amorphous In-Ga-Zn oxide (In:Ga:Zn = 1:2:1), In atom (bonded to 6 O; 3.48 Å from the defect) at interstitial H (charge -1; as H on metal; nearest metals In at 1.8 Å, Ga at 2.2 Å, Ga at 2.7 Å, Zn at 3.1 Å and In at 3.1 Å) by r²SCAN (remark: not checked against measurements; a learned potential made the glass; usually not the lowest form at this charge; without the cell's charged background, about 0.2 eV higher per unit of positive charge; with the core hole its sign may differ) -> initial-state ΔBE(In 1s) vs. the In mean in the defect-free film 0.22 eV, ΔEB(In 1s, initial state) with respect to the same site in the defect-free cell -0.03 eV
a 4-atom Sn cluster on bare TiN(100), unreacted with the surface by RPBE (remark: the same calculation in r2SCAN+rVV10 missed its lab check) -> energy of the heaped or upright form less the flat-lying form 0.21 eV
gas-phase dissociative electron attachment e⁻ + ZnMe(SH) → Zn(SH) + CH3⁻ by B2GP-PLYP-D3(BJ)//ωB97X-D3(BJ) (remark: not checked against measurements) -> thermochemical reaction threshold ΔE(0 K) 3.10 eV
GaAs(110), with one OH on each top Ga and one H on each top As, Si atom (in C3H9Si; bonded to 3 C, and to O of the surface) of the adsorbed product of the step O-H* + SiMe3(NMe2) → O-SiMe3* + HNMe2, coverage 0.74 per nm² by HSE06 ΔSCF on r²SCAN+rVV10 geometries (remark: not checked against measurements; the surface is metastable, as it has a lower form; the product may have lower forms) -> chemical shift of the silicon 2p3/2 binding energy relative to Si with one N and 3 C neighbours in N,N-dimethyltrimethylsilylamine vapour -0.76 eV